Simulation summary

crystal	space group	theory	computed minimum vertical band gap [eV]
tetragonal ordered K0.5Na1.5S	#115	HSE06 hybrid DFT	3.410